Simulation summary

NbTiMo4 (P3m1) | PET-MAD-S 1.6 (machine-learned potential) | C44: 73.22 GPa | polycrystalline Poisson's ratio ν (Hill average): 0.319 | longitudinal wave velocity of the polycrystalline aggregate: 5.291 km/s | shear sound speed (polycrystalline): 2.730 km/s | Debye temperature (elastic): 360.4 K
Pt6Si4Ta (P-6m2) | PET-OMat-S (machine-learned potential) | C44: 47.43 GPa | polycrystalline Poisson's ratio ν (Hill average): 0.401 | longitudinal wave velocity of the polycrystalline aggregate: 4.145 km/s | shear sound speed (polycrystalline): 1.688 km/s | Debye temperature (elastic): 228.6 K
LuNOZn (P4/mmm) | PET-OMat-S (machine-learned potential) | C44: 113.5 GPa | polycrystalline Poisson's ratio ν (Hill average): 0.224 | longitudinal wave velocity of the polycrystalline aggregate: 5.739 km/s | shear sound speed (polycrystalline): 3.423 km/s | Debye temperature (elastic): 491.1 K
W4AlGe (I422) | PET-OMAD-S (machine-learned potential) | C44: 135.8 GPa | polycrystalline Poisson's ratio ν (Hill average): 0.307 | longitudinal wave velocity of the polycrystalline aggregate: 5.083 km/s | shear sound speed (polycrystalline): 2.684 km/s | Debye temperature (elastic): 362.1 K
LiSbSr (P4/nmm) | PET-MAD-S 1.6 (machine-learned potential) | C44: 33.76 GPa | polycrystalline Poisson's ratio ν (Hill average): 0.191 | longitudinal wave velocity of the polycrystalline aggregate: 4.087 km/s | shear sound speed (polycrystalline): 2.527 km/s | Debye temperature (elastic): 274.1 K
GaHfNi6 (P4/mmm) | PET-OMat-S (machine-learned potential) | C44: 119.7 GPa | polycrystalline Poisson's ratio ν (Hill average): 0.298 | longitudinal wave velocity of the polycrystalline aggregate: 5.363 km/s | shear sound speed (polycrystalline): 2.877 km/s | Debye temperature (elastic): 416.5 K
C2SiTi2V (P3m1) | PET-MAD-S 1.6 (machine-learned potential) | C44: 161.0 GPa | polycrystalline Poisson's ratio ν (Hill average): 0.218 | longitudinal wave velocity of the polycrystalline aggregate: 8.584 km/s | shear sound speed (polycrystalline): 5.153 km/s | Debye temperature (elastic): 751.5 K
Ba2Mg4P2SbAs (I4mm) | SevenNet-l3i5 (machine-learned potential) | C44: 4.01 GPa | polycrystalline Poisson's ratio ν (Hill average): 0.351